DFT results

[r²SCAN] MnCoIrSn (F-43m, cubic): formation energy = -0.28 eV/atom
[r²SCAN] KBe2InF8 (C2/m, monoclinic): formation energy = -3.21 eV/atom